DFT results

Calculations on a surface Ti atom (bonded to 4 O and 2 F; 1.9 Å below the surface's top heavy atom; one of 6 alike) of surface-fluorinated rutile TiO2(110) (5.2 F_t and 5.2 F_br per nm²) with r²SCAN ΔSCF on r²SCAN+rVV10 geometries (remark: its lab check passed, but had no case like this; one of several forms of this termination; the surface is metastable, as it has a lower form; its calibration, in a metal, may not carry over; less sure, as electrons probably drifted into a level that the hole pulls down; functionals disagree widely; less sure for a transition metal in a compound) yield a Ti 2p3/2 XPS binding energy on the vacuum scale with single-line experimental calibration of 465.72 eV.